Calculated properties

| Compound | Symmetry | Case | Theory | Remark | Surface energy relative to the bulk and H2 molecules [J/m²] |
|---|---|---|---|---|---|
| SiGe | Iba2 | (100) surface, 6.8 Å film, hydrogen-capped | PBEsol | - | 0.227 |
| 3C-SiC | - | (110) slab, 12.3 Å thick hydrogen-passivated film | optB88-vdW | - | 0.013 |
| 4H-Ge | - | (0001) slab, 19.7 Å thick hydrogen-passivated film | LDA | doubtful: it includes the strain energy of another functional's geometry | 0.229 |